First-principles data

ZnTe (space group F-43m), in shear on (111) along [1-10], other stresses relaxed
functional: r²SCAN
stiffness of the softest long-wavelength acoustic mode at a shear strain of 35%: 2.5 GPa

cubic InAs (indium monoarsenide) (space group F-43m), [210] tensile deformation with full transverse and shear relaxation
functional: r²SCAN
ρv² of the slowest elastic wave at 20% elongation: 4.5 GPa

tetragonal W5Si3 (pentatungsten trisilicide) (space group I4/mcm), structure type W5Si3, shear plane (010), shear direction [001], other σij = 0
functional: r²SCAN
stiffness of the softest long-wavelength acoustic mode at a shear strain of 21%: 7.0 GPa

ZrN (space group Fm-3m), in hydrostatic tension
functional: r²SCAN
remark: past the first instability in r2SCAN
stiffness of the softest long-wavelength acoustic mode at 8% mean linear strain: 38.5 GPa
stiffness of the softest long-wavelength acoustic mode at 12% mean linear strain: -3.6 GPa

orthorhombic IrSi (iridium monosilicide) (space group Pnma), MnP-type phase, lattice parameters b < a < c, shear deformation in the (001)[010] system with relaxation of the other stresses
functional: r²SCAN
stiffness of the softest long-wavelength acoustic mode at a shear strain of 12.2%: 5.1 GPa

cubic BP (boron monophosphide) (space group F-43m), shear plane (111), shear direction [11-2], remaining stresses zero
functional: r²SCAN
stiffness of the softest long-wavelength acoustic mode at a shear strain of 38.5%: 26.3 GPa

orthorhombic HfO2 (hafnium(IV) oxide) (space group Pca21), polar orthorhombic phase (b < c < a), tension in the [001] direction, other stresses zero
functional: r²SCAN
ρv² of the slowest elastic wave at 8.8% elongation: 27.9 GPa